crystal & space group & system & functional & remark & mean phonon-defect scattering rate from the force-constant change alone (2 THz) [ns⁻¹] & mean phonon-defect scattering rate from the force-constant change alone (3 THz) [ns⁻¹] & mean phonon-defect scattering rate from the force-constant change alone (4 THz) [ns⁻¹] & mean phonon-defect scattering rate from the force-constant change alone (6 THz) [ns⁻¹] & mean phonon-defect scattering rate from the force-constant change alone (8 THz) [ns⁻¹] & mean phonon-defect scattering rate from the force-constant change alone (12 THz) [ns⁻¹] \\
\hline
3C-SiC & F-43m & Ir on C's site, charge +1, no free-carrier scattering, 1e20 defects/cm³ & HSE06 (partly with r²SCAN force constants) + T-matrix and Boltzmann transport & the same calculation in r2SCAN missed its lab check on dopants that give free carriers; the defect's scattering is probably a little low; from a small supercell, whose images affect the defect strongly & 0.12 & 0.67 & 2.7 & 230 & 120 & 95 \\